First-principles data

## Ir3Te4Se2 in C2/m
DFT-r2SCAN results
heat of formation: -0.3 eV/atom

## CaYPt2In4 in Amm2
DFT-r2SCAN results
heat of formation: -0.8 eV/atom

## TaRuP in P-62m
DFT-r2SCAN results
heat of formation: -0.8 eV/atom

## Na2SrEuF8 in I-4m2
DFT-r2SCAN results
heat of formation: -3.4 eV/atom

## Ti2VCu in P4/mmm
DFT-r2SCAN results
heat of formation: -0.1 eV/atom

## CaIn2S4 in Imma
DFT-r2SCAN results
heat of formation: -1.2 eV/atom

## Tl2UF6 in Immm
r²SCAN+U results
heat of formation: -3.1 eV/atom

## Na2HfCl6 in R-3
r²SCAN+rVV10 results
heat of formation: -2.2 eV/atom
lab value: Na2HfCl6 (phase not stated): formation enthalpy = -1857 kJ/mol (298 K)

## SrMgB12 in P4/mmm
DFT-r2SCAN results
heat of formation: -0.3 eV/atom

## V2CSb in R-3m
DFT-r2SCAN results
heat of formation: -0.4 eV/atom

## CaRh3 in C2/m
DFT-r2SCAN results
heat of formation: -0.3 eV/atom

## Ac3VN5 in I4/mcm
DFT-r2SCAN results
heat of formation: -1.4 eV/atom

## Ag2Pt2O7 in Fd-3m
DFT-r2SCAN results
heat of formation: -0.4 eV/atom

## Pb4SBr6 in Cm
r²SCAN+rVV10 results
heat of formation: -1.0 eV/atom

## Na2Np2O7 in P21/c
r²SCAN+U results
heat of formation: -2.8 eV/atom
lab value: Na2Np2O7 (phase not stated): formation enthalpy = -2894 kJ/mol (298.15 K)

## Mg17IrZn11 in Cm
DFT-r2SCAN results
heat of formation: -0.1 eV/atom

## Ce2AgP2N in C2/m
DFT-r2SCAN results
heat of formation: -1.2 eV/atom

## Y2CoAuC in P4/mmm
DFT-r2SCAN results
heat of formation: -0.6 eV/atom

## La2Ni4PdSi3 in P-4m2
DFT-r2SCAN results
heat of formation: -0.7 eV/atom

## VF3 in C2/c
r²SCAN+U results
heat of formation: -3.2 eV/atom
lab value: VF3 (R-3c): formation enthalpy = -1297 kJ/mol (298.15 K)

## Mn2RuIr in P4/mmm
DFT-r2SCAN results
heat of formation: -0.3 eV/atom

## Ba4GaNbO8 in P21/c
DFT-r2SCAN results
heat of formation: -2.9 eV/atom

## Y2PtS in R-3m
DFT-r2SCAN results
heat of formation: -1.7 eV/atom

## Ba2GeAsN in P21/m
r²SCAN+rVV10 results
heat of formation: -0.9 eV/atom

## Ni9PdPt2 in P4/mmm
DFT-r2SCAN results
heat of formation: 0.0 eV/atom

## Sr2Rh6As5 in I4/mmm
DFT-r2SCAN results
heat of formation: -0.8 eV/atom

## V2NiRh5 in I4/mmm
DFT-r2SCAN results
heat of formation: -0.4 eV/atom

## Sr2ZnSn3 in Cm
DFT-r2SCAN results
heat of formation: -0.6 eV/atom

## FeCo5Pt12 in Cmmm
DFT-r2SCAN results
heat of formation: -0.2 eV/atom

## IrZnGa2 in Cmcm
DFT-r2SCAN results
heat of formation: -0.3 eV/atom

## Nb6Ni16Si7 G phase
DFT-r2SCAN results
heat of formation: -0.6 eV/atom

## Cu2AuAl in I4/mmm
DFT-r2SCAN results
heat of formation: -0.2 eV/atom